Calculations on Mg2SiGeAs4 (space group I-4) with PBEsol yield a mean atomic volume of 24.0 Å³ per atom.
With rev-vdW-DF2, we obtain for the Sr-Ga-Sn compound SrGaSn3 (space group I4mm) (remark: doubtful: this method may have relaxed the cell to another structure than the given one) a mean atomic volume of 29.9 Å³ per atom.